DFT results

rev-vdW-DF2 run on inward diffusion of O at the Cu(111) surface, the most weakly bound atom of an adsorbed layer of 9.9 O atoms/nm² (5 per cell), with the others left on the surface, from its most stable site up to 2.15 Å deep to that 2.15 to 4.3 Å deep (remark: not checked against measurements; the layer reconstructs the surface, and other reconstructions may be lower; a host atom moved far off its site; metastable, as a structure with a displaced host atom lies lower; a whole plane shifted sideways, so it may depend on the slab's size; rough, as the saddle is mainly a motion of other atoms; the saddle leads to a state with a displaced host atom) finished: preexponential factor A at 300 °C = 5.8e+12 s⁻¹